First-principles data

amorphous oxide with a metal composition of In:Ga:Zn = 5:1:3, O atom (bonded to 2 In, 1 Ga and 1 Zn; to 1 In, 1 Ga and 2 Zn without the defect; 1.74 Å from the defect) at an O vacancy holding one H (charge +1; as H on metal; the missing O was bonded to 2 In and 2 Zn; nearest metals In at 1.9 Å, Zn at 2.0 Å, Zn at 2.4 Å, In at 2.6 Å and Ga at 3.5 Å)
functional: DFT-r2SCAN
remark: not checked against measurements; a learned potential made the glass; without the cell's charged background, about 0.2 eV higher per unit of positive charge; with the core hole its sign may differ
O 1s XPS binding energy shift (initial-state approximation) referenced to the mean of all O sites in the defect-free film: 0.37 eV
initial-state O 1s core-level binding energy shift relative to the same atom in the defect-free structure: 0.18 eV

amorphous Ga-Zn mixed oxide with a molar Ga-to-Zn ratio of 1:2, O atom (bonded to 1 Ga and 2 Zn; 3.07 Å from the defect) at interstitial H (charge -1; as H on metal; nearest metals Ga at 1.6 Å, Zn at 2.9 Å, Zn at 3.1 Å, Ga at 3.2 Å and Zn at 3.4 Å)
functional: DFT-r2SCAN
remark: not checked against measurements; a learned potential made the glass; usually not the lowest form at this charge; without the cell's charged background, about 0.2 eV higher per unit of positive charge; with the core hole its sign may differ
O 1s XPS binding energy shift (initial-state approximation) referenced to the mean of all O sites in the defect-free film: -0.18 eV
initial-state O 1s core-level binding energy shift relative to the same atom in the defect-free structure: 0.02 eV

amorphous Ga-Zn oxide (Ga:Zn = 1:5), O atom (bonded to 1 Ga and 3 Zn; 3.61 Å from the defect) at an O vacancy (charge 0; the missing O was bonded to 1 Ga and 3 Zn; nearest metals Ga at 1.4 Å, Zn at 1.7 Å, Zn at 2.0 Å, Zn at 2.3 Å and Zn at 3.4 Å)
functional: DFT-r2SCAN
remark: not checked against measurements; a learned potential made the glass; with the core hole its sign may differ
O 1s XPS binding energy shift (initial-state approximation) referenced to the mean of all O sites in the defect-free film: 0.48 eV
initial-state O 1s core-level binding energy shift relative to the same atom in the defect-free structure: -0.01 eV

amorphous Ga-Zn mixed oxide with a molar Ga-to-Zn ratio of 1:1, O atom (bonded to 2 Ga and 1 Zn; 3.49 Å from the defect) at interstitial H (charge -1; as H on metal; nearest metals Zn at 1.6 Å, Zn at 1.7 Å, Ga at 2.8 Å, Ga at 3.3 Å and Zn at 3.4 Å)
functional: DFT-r2SCAN
remark: not checked against measurements; a learned potential made the glass; usually not the lowest form at this charge; includes a lasting rearrangement of the glass; without the cell's charged background, about 0.2 eV higher per unit of positive charge; with the core hole its sign may differ
O 1s XPS binding energy shift (initial-state approximation) referenced to the mean of all O sites in the defect-free film: -0.41 eV
initial-state O 1s core-level binding energy shift relative to the same atom in the defect-free structure: -0.09 eV

amorphous oxide with a metal composition of In:Ga:Zn = 3:1:2, O atom (bonded to 1 In, 1 Ga and 2 Zn; 3.62 Å from the defect) at an O vacancy (charge +2; the missing O was bonded to 2 In and 1 Zn; nearest metals Zn at 2.2 Å, In at 2.6 Å, In at 2.6 Å, Zn at 2.9 Å and In at 3.1 Å)
functional: DFT-r2SCAN
remark: not checked against measurements; a learned potential made the glass; without the cell's charged background, about 0.2 eV higher per unit of positive charge; with the core hole its sign may differ
O 1s XPS binding energy shift (initial-state approximation) referenced to the mean of all O sites in the defect-free film: 0.50 eV
initial-state O 1s core-level binding energy shift relative to the same atom in the defect-free structure: 0.10 eV

melt-quenched amorphous InGaZnO4 (quench rate 270 K/ps), O atom (bonded to 2 Ga and 1 Zn; 3.80 Å from the defect) at interstitial H (charge +1; as a hydroxyl; nearest metals Zn at 2.3 Å, Zn at 2.5 Å, Ga at 2.7 Å, Ga at 3.0 Å and In at 3.0 Å)
functional: DFT-r2SCAN
remark: not checked against measurements; a learned potential made the glass; without the cell's charged background, about 0.2 eV higher per unit of positive charge; with the core hole its sign may differ
O 1s XPS binding energy shift (initial-state approximation) referenced to the mean of all O sites in the defect-free film: 0.39 eV
initial-state O 1s core-level binding energy shift relative to the same atom in the defect-free structure: -0.06 eV

amorphous In-Zn mixed oxide with a molar In-to-Zn ratio of 5:1, O atom (bonded to 4 In; 2.87 Å from the defect) at an O vacancy with one H 3.4 Å away (charge -1; as H on metal; the missing O was bonded to 3 In and 1 Zn; the metals nearest to the vacant site are In at 1.7 Å, In at 2.0 Å, In at 2.4 Å, In at 2.5 Å and Zn at 3.7 Å)
functional: DFT-r2SCAN
remark: not checked against measurements; a learned potential made the glass; the structure isn't a minimum in HSE06; it may ionize in a larger cell; metals trap two of the electrons, and in HSE06 such forms are almost never as stable as charge +1; without the cell's charged background, about 0.2 eV higher per unit of positive charge; with the core hole its sign may differ
O 1s XPS binding energy shift (initial-state approximation) referenced to the mean of all O sites in the defect-free film: 0.10 eV
initial-state O 1s core-level binding energy shift relative to the same atom in the defect-free structure: -0.08 eV

amorphous In-Ga oxide (In:Ga = 3:1), O atom (bonded to 4 In; 3.61 Å from the defect) at interstitial H (charge +1; as a hydroxyl; nearest metals Ga at 2.5 Å, In at 2.5 Å, In at 2.6 Å, In at 2.6 Å and In at 3.1 Å)
functional: DFT-r2SCAN
remark: not checked against measurements; a learned potential made the glass; without the cell's charged background, about 0.2 eV higher per unit of positive charge; with the core hole its sign may differ
O 1s XPS binding energy shift (initial-state approximation) referenced to the mean of all O sites in the defect-free film: 0.29 eV
initial-state O 1s core-level binding energy shift relative to the same atom in the defect-free structure: 0.03 eV

amorphous In-Zn mixed oxide with a molar In-to-Zn ratio of 1:5, O atom (bonded to 4 Zn; 3.65 Å from the defect) at an O vacancy (charge +2; the missing O was bonded to 3 In and 1 Zn; nearest metals In at 2.3 Å, In at 2.4 Å, In at 2.7 Å, Zn at 2.8 Å and Zn at 3.2 Å)
functional: DFT-r2SCAN
remark: not checked against measurements; a learned potential made the glass; without the cell's charged background, about 0.2 eV higher per unit of positive charge; with the core hole its sign may differ
O 1s XPS binding energy shift (initial-state approximation) referenced to the mean of all O sites in the defect-free film: 0.37 eV
initial-state O 1s core-level binding energy shift relative to the same atom in the defect-free structure: 0.13 eV

amorphous In-Ga-Zn oxide (In:Ga:Zn = 2:1:3), O atom (bonded to 1 In and 2 Ga; 3.27 Å from the defect) at interstitial H (charge -1; as a hydroxyl; nearest metals Zn at 2.4 Å, Ga at 2.4 Å, Zn at 2.4 Å, Zn at 2.7 Å and Ga at 3.1 Å)
functional: DFT-r2SCAN
remark: not checked against measurements; a learned potential made the glass; it may ionize in a larger cell; metals trap two of the electrons, and in HSE06 such forms are almost never as stable as charge +1; without the cell's charged background, about 0.2 eV higher per unit of positive charge; with the core hole its sign may differ
O 1s XPS binding energy shift (initial-state approximation) referenced to the mean of all O sites in the defect-free film: 0.21 eV
initial-state O 1s core-level binding energy shift relative to the same atom in the defect-free structure: 0.12 eV

amorphous oxide with a metal composition of In:Ga:Zn = 10:1:1, O atom (bonded to 3 In and 1 Zn; 3.61 Å from the defect) at interstitial H (charge +1; as a hydroxyl; nearest metals In at 2.6 Å, In at 2.6 Å, Zn at 2.7 Å, In at 2.8 Å and In at 3.3 Å)
functional: DFT-r2SCAN
remark: not checked against measurements; a learned potential made the glass; without the cell's charged background, about 0.2 eV higher per unit of positive charge; with the core hole its sign may differ
O 1s XPS binding energy shift (initial-state approximation) referenced to the mean of all O sites in the defect-free film: -0.02 eV
initial-state O 1s core-level binding energy shift relative to the same atom in the defect-free structure: -0.07 eV

amorphous In-Ga-Zn oxide (In:Ga:Zn = 1:1:4), O atom (bonded to 2 Ga and 1 Zn; 2.81 Å from the defect) at an O vacancy (charge +2; the missing O was bonded to 1 In, 1 Ga and 2 Zn; nearest metals Zn at 2.6 Å, In at 2.6 Å, Ga at 2.7 Å, Zn at 2.8 Å and Ga at 3.2 Å)
functional: DFT-r2SCAN
remark: not checked against measurements; a learned potential made the glass; without the cell's charged background, about 0.2 eV higher per unit of positive charge; with the core hole its sign may differ
O 1s XPS binding energy shift (initial-state approximation) referenced to the mean of all O sites in the defect-free film: -0.08 eV
initial-state O 1s core-level binding energy shift relative to the same atom in the defect-free structure: 0.10 eV

amorphous In-Ga mixed oxide with a molar In-to-Ga ratio of 1:5, O atom (bonded to 1 In and 2 Ga; 2.94 Å from the defect) at interstitial H (charge +1; as a hydroxyl; nearest metals Ga at 2.3 Å, Ga at 2.5 Å, In at 2.8 Å, Ga at 2.8 Å and In at 3.3 Å)
functional: DFT-r2SCAN
remark: not checked against measurements; a learned potential made the glass; includes a lasting rearrangement of the glass; without the cell's charged background, about 0.2 eV higher per unit of positive charge; with the core hole its sign may differ
O 1s XPS binding energy shift (initial-state approximation) referenced to the mean of all O sites in the defect-free film: -0.06 eV
initial-state O 1s core-level binding energy shift relative to the same atom in the defect-free structure: 0.00 eV

amorphous oxide with a metal composition of In:Ga:Zn = 5:1:6, O atom (bonded to 2 In, 1 Ga and 1 Zn; 3.20 Å from the defect) at an O vacancy (charge +2; the missing O was bonded to 1 In and 3 Zn; nearest metals Zn at 2.2 Å, In at 2.3 Å, Zn at 2.3 Å, Zn at 2.9 Å and Zn at 3.7 Å)
functional: DFT-r2SCAN
remark: not checked against measurements; a learned potential made the glass; includes a lasting rearrangement of the glass; without the cell's charged background, about 0.2 eV higher per unit of positive charge; with the core hole its sign may differ
O 1s XPS binding energy shift (initial-state approximation) referenced to the mean of all O sites in the defect-free film: 0.90 eV
initial-state O 1s core-level binding energy shift relative to the same atom in the defect-free structure: 0.39 eV

amorphous Ga-Zn mixed oxide with a molar Ga-to-Zn ratio of 5:1, O atom (bonded to 2 Ga and 2 Zn; 3.89 Å from the defect) at an O vacancy (charge 0; the missing O was bonded to 3 Ga; nearest metals Ga at 1.5 Å, Ga at 1.6 Å, Ga at 2.3 Å, Ga at 3.4 Å and Ga at 3.4 Å)
functional: DFT-r2SCAN
remark: not checked against measurements; a learned potential made the glass; with the core hole its sign may differ
O 1s XPS binding energy shift (initial-state approximation) referenced to the mean of all O sites in the defect-free film: 0.67 eV
initial-state O 1s core-level binding energy shift relative to the same atom in the defect-free structure: 0.32 eV

amorphous oxide with a metal composition of In:Ga:Zn = 1:3:2, O atom (bonded to 2 In and 2 Zn; 3.47 Å from the defect) at an O vacancy (charge 0; the missing O was bonded to 1 In, 1 Ga and 2 Zn; nearest metals In at 1.5 Å, Zn at 1.8 Å, Ga at 2.0 Å, Zn at 2.5 Å and Ga at 3.6 Å)
functional: DFT-r2SCAN
remark: not checked against measurements; a learned potential made the glass; with the core hole its sign may differ
O 1s XPS binding energy shift (initial-state approximation) referenced to the mean of all O sites in the defect-free film: 0.11 eV
initial-state O 1s core-level binding energy shift relative to the same atom in the defect-free structure: -0.03 eV